First-principles data

1. Cu solute atom at the [1-10]-axis Σ3 symmetric tilt CSL boundary on the (112) plane of bcc Mo, one solute atom per 0.73 nm²: PBEsol (remark: only its sign in r2SCAN was checked against measurements) change in ideal work of separation per segregant atom, Rice-Wang thermodynamic model, segregant at its most favourable site on either fracture surface (negative if embrittling) -0.81 eV
2. Cu at the Σ13 (31-40) symmetric tilt grain boundary about [0001] in hcp Ru, one solute atom per 0.83 nm²: r2SCAN (remark: only its sign was checked against measurements; the host has moments that may be an artifact) ΔW_sep per solute atom (Rice-Wang), as-cleaved solute site, negative for embrittlement -0.62 eV, work of separation with solute minus that without, per area (solute not moved to another surface site after cleavage) -0.12 J/m²